Simulation summary

Task: estimate the HSE06 result for Sb substituting for Bi in ZrPd6Bi (P4/mmm) (1 in 4).
Answer: DOS near EF (about ±0.4 eV) 0.320 states/eV per atom

Task: estimate the HSE06 result for AlPtTh (P31m).
Answer: DOS near EF (about ±0.4 eV) 0.367 states/eV per atom

Task: estimate the HISS result for L12 AgPt3 (Pm-3m).
Answer: DOS near EF (about ±0.4 eV) 0.578 states/eV per atom

Q: What does LDA give for a neutral ruthenium self-interstitial in Al3RuNb8C4 (Imm2) (32-atom cell)?
A: The DOS near EF (about ±0.4 eV) is 0.477 states/eV per atom.

Task: estimate the PBEsol result for a neutral missing zinc atom (site 3 of 3) in Zn3Sr4Si (Pmm2) (32-atom cell).
Answer: DOS near EF (about ±0.4 eV) 0.779 states/eV per atom

Q: What does TASK give for a sodium-on-copper substitution in Cu2GeS3 (Imm2) (25% Na)?
A: The DOS near EF (about ±0.4 eV) is 0.064 states/eV per atom.

Q: What does PBEsol give for a lead-on-hafnium substitution (8-fold site) in Hf5Ge3 (P6_3/mcm) (1 in 20)?
A: The DOS near EF (about ±0.4 eV) is 0.539 states/eV per atom.

Task: estimate the LDA result for a germanium-on-indium substitution in InAu2Sr (R-3m) (1 in 8).
Answer: DOS near EF (about ±0.4 eV) 0.459 states/eV per atom

Task: estimate the HSEsol result for a neutral missing cobalt atom in CoTiSi (P4/nmm) (24-atom cell).
Answer: DOS near EF (about ±0.4 eV) 0.445 states/eV per atom

Task: estimate the GFN1-xTB (tight binding) result for AlGe13C2 (Cm) (middle pair).
Answer: DOS near EF (about ±0.4 eV) 0.180 states/eV per atom

Task: estimate the BEEF-vdW result for a lead-on-tin substitution in Sn2Ag (I4/mmm) (1 in 18).
Answer: DOS near EF (about ±0.4 eV) 0.395 states/eV per atom

Q: What does PBEsol give for a tungsten-on-zirconium substitution in PdTiZr (P4/nmm) (1 in 8)?
A: The DOS near EF (about ±0.4 eV) is 0.860 states/eV per atom.

Task: estimate the r2SCAN+rVV10 result for Ga8NiCo3Ba4 (Cm).
Answer: DOS near EF (about ±0.4 eV) 0.698 states/eV per atom

Q: What does HSE06 give for hafnium at a substitutional site in 2H-Ag (1 in 36)?
A: The DOS near EF (about ±0.4 eV) is 0.268 states/eV per atom.

Q: What does r2SCAN+D3(BJ)-ATM give for TaW2Mo (P4mm)?
A: The DOS near EF (about ±0.4 eV) is 0.413 states/eV per atom.

Q: What does r2SCAN give for InHf2N (R-3m)?
A: The DOS near EF (about ±0.4 eV) is 0.365 states/eV per atom.

Task: estimate the v2-sregTM result for AuRhSr2N (P4/mmm).
Answer: DOS near EF (about ±0.4 eV) 0.390 states/eV per atom

Q: What does HISS give for NiCuS4 (C2/c)?
A: The DOS near EF (about ±0.4 eV) is 0.320 states/eV per atom.

Q: What does r2SCAN+rVV10 give for VSb2Se4 (P-1)?
A: The DOS near EF (about ±0.4 eV) is 0.194 states/eV per atom, the spin polarisation near the Fermi level is 71.62 % and the largest single-site spin moment (m_max) is 2.585 Bohr magnetons.

Q: What does HISS give for a neutral missing nitrogen atom (next to 2 Y and 4 Zr) in Zr3YN4 (Cmmm) (32-atom cell)?
A: The DOS near EF (about ±0.4 eV) is 0.243 states/eV per atom.

Q: What does LDA give for Mn3Co (I4/mmm)?
A: The DOS near EF (about ±0.4 eV) is 1.472 states/eV per atom and the largest single-site spin moment (m_max) is 0.000 Bohr magnetons.

Q: What does PBEsol give for Lu substituting for W in WAlO4 (Cmmm) (25% Lu)?
A: The DOS near EF (about ±0.4 eV) is 0.129 states/eV per atom.

Task: estimate the r2SCAN result for Ga2CuRh4Y (P4/mmm).
Answer: DOS near EF (about ±0.4 eV) 0.481 states/eV per atom

Q: What does LDA give for an aluminum-on-nickel substitution in NiMn5 (P-62m) (16.7% Al)?
A: The DOS near EF (about ±0.4 eV) is 1.232 states/eV per atom.